DFT results

Formula; Space group; Method; Hole effective mass (harmonic mean over directions) [m₀]; G_VRH [GPa]; VRH-averaged elastic modulus E [GPa]; VRH Poisson's ratio; Polycrystalline longitudinal sound velocity [km/s]
Sc4InN5; C2/m; DFT (PBE); 0.516; 130.3; 318.1; 0.221; 8.414